DFT (r2SCAN) gives olivine-type Mg2SnSe4 a static permittivity of 11.4.
r2SCAN+rVV10 gives Ba(N3)Cl [P21/m] a static permittivity of 7.4.
DFT (r2SCAN) predicts that NaBaRhH6 [F-43m] has a static permittivity of 9.5.
r2SCAN+rVV10 gives Tc6Sn2Sb3As9 [C2] a static permittivity of 38.3.
r2SCAN+rVV10 gives PbMgSe2 [P3m1] a static permittivity of 15.3.
r2SCAN+rVV10 gives HfSeS [P3m1] a static permittivity of 27.7. As measured, HfSeS (CdI2 type, P-3m1) has a static permittivity of 37 (in the basal plane, 298 K, from oscillator fit to reflectance, infrared reflectance).
DFT (r2SCAN) gives PbHfO3 [R3m] a static permittivity of 44.0. In experiments on PbHfO3 (Pbam), the static permittivity is 390 (300 K, at 100 kHz).
DFT (r2SCAN) predicts that LiBeN [P21/c] has a static permittivity of 8.9.
DFT (r2SCAN) predicts that RbNa(BF4)2 [P-3] has a static permittivity of 3.6.
DFT (PBEsol) predicts that NaAlS2 [I4/mcm] has a static permittivity of 11.2.
DFT (r2SCAN) gives NiAsP [Cc] a static permittivity of 24.8.
r2SCAN+rVV10 gives La3AsO4(AsO4)(N3) [P1] a static permittivity of 18.1.